GGA-PBEsol run on FrRbMnF6 (F-43m) finished: maximum local spin moment = 2.487 Bohr magnetons
GGA-PBEsol run on potassium chromium disulfide (#164), (10-10)-oriented surface, film thickness 9.3 Å finished: maximum local spin moment = 2.730 Bohr magnetons
r²SCAN run on CsCaMnCl6 (cesium calcium manganese chloride) (#5) finished: maximum local spin moment = 3.761 Bohr magnetons
HSEsol run on Rb2NaNiF6 (Fm-3m), (110) surface, 5.9 Å film finished: maximum local spin moment = 0.876 Bohr magnetons
GGA-PBEsol run on Pr2S2Te (I4/mmm) finished: maximum local spin moment = 1.936 Bohr magnetons
r²SCAN run on Cu2MnSiS4 (#121), (100)-oriented surface, film thickness 7.9 Å finished: maximum local spin moment = 4.265 Bohr magnetons
r²SCAN run on YNiO3 (Pnma), (100) surface, 5.5 Å film finished: maximum local spin moment = 0.829 Bohr magnetons
r2SCAN+D3(BJ)-ATM run on LuH2O2Cl (Pnma), N substituting for O (site 1 of 2), 1 in 16 (remark: doubtful: the result may have an error that comes from the set-up or the analysis) finished: maximum local spin moment = 0.267 Bohr magnetons